Task: estimate the r2SCAN+rVV10 result for the etch step (*O)3Si(NH2) + HF(g) + HF(g) → (*O)2SiF(NH2) + *OH + HF(g) (HF breaking the Si-O back bond, with a second HF as the proton's relay) on α-cristobalite SiO2(101) surface with 4.9 NH2 groups per nm² (1.63 nm² cell) (remark: the surface is metastable, as it has a lower form).
Answer: ZPE correction to the activation energy from the adsorbed state -0.01 eV, zero-point energy correction to the TS energy with respect to the isolated reactants 0.14 eV, ZPVE correction to ΔE_coads of the two molecules in the pre-reaction state 0.16 eV and ΔZPE of reaction (isolated reactants to isolated products) 0.13 eV